Simulation summary

According to r2SCAN, SrPt2CuSi2 (P-3m1, No. 164) has a theoretical energy gap of 0.0 eV. According to r²SCAN+D3(BJ)-ATM, a (100)-oriented surface of Sc4AsS3 (I4/mmm, No. 139) (t_film = 7.8 Å) has an E_vac − EF of 3.0 eV. At the LDA level, a (11-20)-oriented surface of TlCdAsBr6 (P312, No. 149) (t_film = 6.9 Å) (remark: doubtful: it includes the strain energy of another functional's geometry) shows a surface energy γ of 0.2 J/m2. At the PBEsol+DMFT level, a neutral vanadium-site vacancy in V2W3N5 (P-6m2, No. 187) (calculated in a cell of 40 atoms) shows a largest local d moment surviving at long times in the paramagnet of 0.504 μ_B and an instantaneous d-shell moment (maximum over sites) of 1.756 μ_B.